First-principles data

Q: What does DFT-r2SCAN give for the oxygen vacancy with an added sulfur atom near the interface of Al2O3 deposited on GaN(0001) (0.8 Å deep in a-Al2O3 on Ga-face GaN (0001), interface 1) (remark: one site in one model; a lower structure may be missing; not checked against measurements)?
A: The binding energy relative to an isolated S atom with the Fermi level at midgap of GaN (positive = bound) is 4.15 eV.

Q: What does DFT-r2SCAN give for oxygen vacancy with incorporated sulfur near the interface between amorphous HfO2 and the amorphous SiO2 beneath it (a-HfO2 side of interface 1, d = 1.2 Å) (remark: one site in one model; a nearby site is lower; a lower state of another sort isn't counted; a lower structure may be missing; includes a wider rearrangement of the stack; not checked against measurements)?
A: The binding energy with respect to atomic S (positive = exothermic binding), q = +2 → +2 is 2.48 eV and the binding energy Eb referenced to an isolated S atom, positive for a bound state, for the Fermi level at the middle of the amorphous HfO2 band gap is 4.60 eV.

Task: estimate the DFT-HSE06 result for V_O + S near the interface of o-Hf0.5Zr0.5O2(100) on amorphous SiO2 (at a depth of 0.3 Å in orthorhombic Hf0.5Zr0.5O2, measured from interface 1) (remark: one site in one model; the passivant doesn't stay bonded at the defect; includes a wider rearrangement of the stack; its depth differs with its charge; not checked against measurements).
Answer: binding energy (positive if bound) relative to a free S atom (Fermi level at the VBM of orthorhombic Hf0.5Zr0.5O2) 8.81 eV

Task: estimate the DFT-HSE06 result for oxygen vacancy with incorporated sulfur near the interface between amorphous ZrO2 and the amorphous Al2O3 beneath it (a-Al2O3 side of interface 1, d = 0.1 Å) (remark: one site in one model; includes a wider rearrangement of the stack; a lower structure may be missing; the passivant doesn't stay bonded at the defect; an unsure charge correction; not checked against measurements).
Answer: binding energy of S relative to a free S atom (positive if bound), Fermi level at the VBM of amorphous ZrO2 9.58 eV

Q: What does DFT-HSE06 give for oxygen vacancy with incorporated sulfur near the interface between amorphous SiO2 and the amorphous InGaZnO4 beneath it (a-SiO2 side of interface 1, d = 1.6 Å) (remark: one site in one model; a nearby site is lower; a lower state of another sort isn't counted; not checked against measurements)?
A: The binding energy with respect to atomic S (positive = exothermic binding), q = +1 → +1 is 4.24 eV.